DFT results

Compound	Symmetry	System	Theory	Remark	E_surf [J/m²]
LiCa7Mg16F48	P2	(010) slab	r2SCAN meta-GGA	perhaps lowered by a distortion	0.66
Ni20Al3B6	Fm-3m	(331) slab, ISPIN = 1	r2SCAN meta-GGA	-	2.60